Calculated properties

Formula  Space group  System  Method  Remark  Result
Rh2IrZn  P4/mmm  -  DFT-r2SCAN  -  EFG tensor eigenvalue V_zz for Ir -6.54 ×10²¹ V/m²; η of the EFG at Ir 0.00; magnitude of e²qQ/h at the Ir site 129 MHz; highest NQR transition frequency for Ir 64.6 MHz
full-Heusler Co₂FeGe  -  -  DFT-PBEsol  -  current-weighted average electron MFP ⟨ℓ⟩ at room temperature 17 nm; conductivity spin polarization (σ_maj − σ_min)/(σ_maj + σ_min) 96 %
MnIrZn₂  P4/mmm  -  r2SCAN + spin-orbit coupling  -  magnetocrystalline anisotropy constant 0.15 MJ/m³; E_MAE 0.051 meV per magnetic atom
Ca₅Zn₂  C2/c  -  DFT-r2SCAN  -  η of the EFG at Zn 0.78
Pd3Cu2Au2  C2/m  -  DFT-r2SCAN  -  EFG tensor eigenvalue V_zz for Au -2.46 ×10²¹ V/m²; η of the EFG at Au 0.29
K₃CeCd₂O₆  C2/m  -  DFT-r2SCAN  -  magnetic moment 0.08 μB/atom
Cr₂Mn₃Al  P4/mmm  -  DFT-r2SCAN  elastically unstable  stiffness matrix element C11 77.8 GPa
double perovskite Sr₂InTaO₆  -  vacant indium site  r2SCAN with HSE06 band edges  -  E(1+/0) - E_VBM 1.37 eV; E_CBM - E(1+/0) 4.47 eV